DFT results

Task: estimate the HSE06 ΔSCF on r2SCAN+rVV10 geometries result for an N atom (in C10H29N4Ta; bonded to C and Ta) of reacted Ta(NtBu)(NMe2)3 (turned into C10H29N4Ta (with H2 from the slab, on O)) on α-cristobalite SiO$_2$(101) surface with 4.9 single silanol groups per nm² (coverage 0.61 per nm²) (remark: not checked against measurements; other products may be lower).
Answer: core-level N 1s binding-energy shift (relative to N bonded to C and Ta in gaseous Ta(NtBu)(NMe2)3) 1.16 eV

Q: What does HSE06 ΔSCF on r2SCAN+rVV10 geometries give for an N atom (in C6H19HfN4; bonded to 2 H and N; accepting an H bond from N) of the adsorbed product of the step N-Hf(NEtMe)3* + N2H4 → N-Hf(NEtMe)2(NHNH2)* + HNEtMe (earlier: Hf(NEtMe)4 binds at N-H and loses NEtMe as HNEtMe) on β-Si$_3$N$_4$(0001) (6.0 NH$_2$/nm², 6.0 NH/nm²) (coverage 0.67 per nm²) (remark: not checked against measurements; the product may have lower forms)?
A: The N 1s core-level shift (CLS) from the line of N with bonds to 2 H and to N in gas-phase N$_2$H$_4$ is -2.13 eV.

Q: What does HSE06 ΔSCF on r2SCAN+rVV10 geometries give for an N atom (bonded to 2 C and Zr, and to Hf of the surface) of intact adsorbed ZrCp(NMe2)3 on amorphous HfO$_2$ with 6.7 OH groups/nm² (coverage 0.84 per nm²) (remark: not checked against measurements; one small patch, and a learned potential made the glass; a bond of the surface opens)?
A: The N 1s core-level shift relative to N bonded to 2 C and Zr in gas-phase ZrCp(NMe2)3 is -0.27 eV.

Task: estimate the r2SCAN ΔSCF result for As on N's site next to As on N's site in wurtzite GaN (P63mc) (charge +2, atom: N with 4 Ga at 1.91 to 1.98 Å, 3.5 Å from the defect) (remark: such values missed their lab check).
Answer: change in nitrogen 1s binding energy from its perfect-crystal value 0.81 eV, initial-state component of the nitrogen 1s XPS chemical shift, referenced to the defect-free host 0.96 eV and core-hole screening component of the nitrogen 1s XPS chemical shift vs. the defect-free crystal -0.15 eV

Task: estimate the r2SCAN ΔSCF result for a W-on-Al substitution in wurtzite aluminium nitride (charge +3, atom: N with 1 W at 1.88 Å and 3 Al at 2.02 Å, 1.9 Å from the defect) (remark: such values missed their lab check).
Answer: change in nitrogen 1s binding energy from its perfect-crystal value 2.97 eV, initial-state component of the nitrogen 1s XPS chemical shift, referenced to the defect-free host 3.49 eV and core-hole screening component of the nitrogen 1s XPS chemical shift vs. the defect-free crystal -0.52 eV

Task: estimate the PBEsol ΔSCF on r2SCAN+rVV10 geometries result for an N atom (in C2H6N; bonded to 2 C, and to 2 Mo of the surface) of the adsorbed product of the step Ta(NMe2)5 → Ta(NMe2)4* + NMe2* on bare Mo(110) (coverage 0.89 per nm²) (remark: not checked against measurements; the product may have lower forms).
Answer: N 1s binding energy shift relative to the average over inequivalent N atoms bonded to 2 C and Ta in gas-phase Ta(NMe2)5, with the work function of the adsorbate-free surface added 0.49 eV

Task: estimate the PBEsol ΔSCF on HSE06 geometries result for an N atom (bonded to 1 H at 1.01 Å and 2 Si at 1.71 to 1.75 Å; 5.1 Å from the defect's centre; 2.9 Å into the amorphous Si3N4 from the interface) at an N vacancy (charge 0; spin moment 1 μB; 5.8 Å into the amorphous Si3N4 from the interface) in a stack of SiO$_2$-on-Si$_3$N$_4$ structure (remark: atoms' shifts narrowly missed their lab check; one small model of the interface; the mean of any spin-split line; atoms move off their sites).
Answer: N 1s core-level shift relative to the same atom in the defect-free structure 0.10 eV

Task: estimate the HSE06 ΔSCF on r2SCAN+rVV10 geometries result for an N atom (bonded to 2 C and Si, and to Al of the surface) of intact adsorbed SiMe3(NMe2) on amorphous Al2O3 with 7.2 OH per nm² (coverage 0.90 per nm²) (remark: not checked against measurements; one small patch, and a learned potential made the glass; the surface is metastable, as it has a lower form).
Answer: XPS chemical shift of N 1s with respect to N bonded to 2 C and one Si in gaseous (dimethylamino)trimethylsilane 1.23 eV

Q: What does r2SCAN ΔSCF on r2SCAN+rVV10 geometries give for an N atom (in C10H31N5Ta; bonded to 2 C and Ta; one of 3 alike) of reacted Ta(NMe2)5 (turned into C10H31N5Ta (with H from the slab, on Ga and O)) on amorphous InGaZnO$_4$ with 6.9 OH groups/nm² (coverage 0.86 per nm²) (remark: not checked against measurements; one small patch, and a learned potential made the glass; the surface is metastable, as it has a lower form; other products may be lower)?
A: The core-level N 1s binding-energy shift (relative to N bonded to 2 C and Ta in gaseous Ta(NMe2)5, the mean over its unlike such atoms) is 0.09 eV, the initial-state part of the N 1s shift (relative to N bonded to 2 C and Ta in gaseous Ta(NMe2)5, the mean over its unlike such atoms) is 0.99 eV and the final-state (screening) part of the N 1s shift (relative to N bonded to 2 C and Ta in gaseous Ta(NMe2)5, the mean over its unlike such atoms) is -0.90 eV.

Q: What does PBEsol ΔSCF on HSE06 geometries give for an N atom (bonded to 3 Si at 1.71 to 1.83 Å; 6.3 Å from the defect's centre; 5.7 Å into the amorphous Si3N4 from the interface at the metal face (0001) of Al0.25Ga0.75N) at interstitial H (charge +1; 1.5 Å into the amorphous Si3N4 from the interface at the metal face (0001) of Al0.25Ga0.75N) in a stack of Al$_{0.25}$Ga$_{0.75}$N capped with Si$_3$N$_4$ on its polar surfaces (remark: atoms' shifts narrowly missed their lab check; one small model of the interface)?
A: The N 1s core-level shift relative to the same atom in the defect-free structure is 0.20 eV, the N 1s chemical shift due to initial-state effects, relative to the same atom in the defect-free system is 0.21 eV and the screening part of the defect-induced N 1s core-level shift (same atom, with vs. without the defect) is -0.01 eV.

Task: estimate the PBEsol ΔSCF on r2SCAN+rVV10 geometries result for an N atom (in C6H16HfN2; bonded to 2 C and Hf; one of 2 alike) of the adsorbed product of the step O-H* + O-Hf(NEtMe)3* → (O)2Hf(NEtMe)2* + HNEtMe (earlier: Hf(NEtMe)4 binds at O-H and loses NEtMe as HNEtMe) on (2×1)-reconstructed Si(100) surface with one Si–OH and one Si–H per dimer, all Si–OH on the same side of the row (coverage 0.85 per nm²) (remark: not checked against measurements; the product may have lower forms).
Answer: XPS chemical shift of N 1s referenced to N bonded to 2 C and one Hf in TEMAHf vapor -0.50 eV

Q: What does r2SCAN ΔSCF on r2SCAN+rVV10 geometries give for an N atom (in C6H18N3Ti; bonded to 2 C and Ti, and to Ru of the surface) of the adsorbed product of the step Ti(NMe2)4 → Ti(NMe2)3* + NMe2* on Ru(0001) slab with an ordered (2×2) overlayer of O adatoms in threefold hcp positions (¼ monolayer) (coverage 0.99 per nm²) (remark: not checked against measurements; the product may have lower forms)?
A: The XPS chemical shift of N 1s relative to nitrogen bonded to 2 C and Ti in gaseous tetrakis(dimethylamido)titanium, corrected by adding the adsorbate-free substrate's work function is 0.51 eV, the initial-state part of the N 1s shift (relative to N bonded to 2 C and Ti in gaseous Ti(NMe2)4, after adding the adsorbate-free surface's work function) is 2.77 eV and the final-state (screening) part of the N 1s shift (relative to N bonded to 2 C and Ti in gaseous Ti(NMe2)4, after adding the adsorbate-free surface's work function) is -2.26 eV.

Q: What does r2SCAN ΔSCF on r2SCAN+rVV10 geometries give for an N atom (bonded to H and 2 C, and to Ti of the surface) of intact adsorbed pyrrole on clean (001) face of TiSi$_2$ in the C54 structure (coverage 0.64 per nm²) (remark: not checked against measurements; the thin slab distorts; the surface is metastable, as it has a lower form)?
A: The core-level N 1s binding-energy shift (relative to N bonded to H and 2 C in gaseous pyrrole, after adding the adsorbate-free surface's work function) is -2.24 eV, the initial-state part of the N 1s shift (relative to N bonded to H and 2 C in gaseous pyrrole, after adding the adsorbate-free surface's work function) is 0.42 eV and the final-state (screening) part of the N 1s shift (relative to N bonded to H and 2 C in gaseous pyrrole, after adding the adsorbate-free surface's work function) is -2.66 eV.

Q: What does PBEsol ΔSCF on r2SCAN+rVV10 geometries give for an N atom (in C6H18HfN3; bonded to 2 C and Hf; one of 3 alike) of the adsorbed product of the step Si-H* + Hf(NMe2)4 → Si-Hf(NMe2)3* + HNMe2 on hydrogen-passivated Si$_{0.5}$Ge$_{0.5}$(100)-2×1 surface (one H on each dimer atom) (coverage 0.82 per nm²) (remark: not checked against measurements; one random arrangement of the alloy; the product may have lower forms)?
A: The N 1s binding energy shift relative to N bonded to 2 C and one Hf in gas-phase TDMAH is -0.14 eV.